Simulation summary

Formula, Space group, Theory, Result
orthorhombic Ba2AgZn2Al, Ibam, r²SCAN, atomic volume 28.8 Å^3/atom
rhombohedral RuRh2Pd, R-3m, r²SCAN, resistivity–mean free path product along the worst axis 8.90 ×10⁻¹⁶ Ω m²
tetragonal Sc5Mg2NiPd2, P4/mbm, r²SCAN, optical reflectivity R at 450 nm 49 %; optical reflectivity R at 550 nm 55 %; optical reflectivity R at 633 nm 59 %; optical reflectivity R at 650 nm 60 %
orthorhombic As3P, Pmm2, r²SCAN, real dielectric function ε1(633 nm) 4.6; imaginary part of the dielectric function at 633 nm 23
monoclinic RbTmBr4, C2/c, r2SCAN+rVV10, Tm–Br nearest-neighbor distance 2.67 Å; Rb–Br nearest-neighbor distance 3.35 Å
orthorhombic TmPdAl, Pnma, r²SCAN, electric field gradient Vzz at Pd 14.2 ×10²¹ V/m²; asymmetry parameter η of the Pd EFG tensor 0.41; absolute value of eQV_zz/h at the palladium nucleus 227 MHz; highest NQR transition frequency for Pd 65.9 MHz; electric field gradient Vzz at Al -1.23 ×10²¹ V/m²; asymmetry parameter η of the Al EFG tensor 0.84
monoclinic Ba2MgGa2As4, C2/m, r2SCAN+rVV10, "bulk-to-shear modulus ratio 1.77; P-wave velocity VP 4.01 km/s; transverse sound velocity 2.27 km/s; Debye-averaged speed of sound 2.53 km/s; Debye temperature θD 256 K; κph,min 0.55 W/mK"
CuMnAm2O6, P21/c, r2SCAN+U, calculated fundamental gap including spin–orbit effects 0.00 eV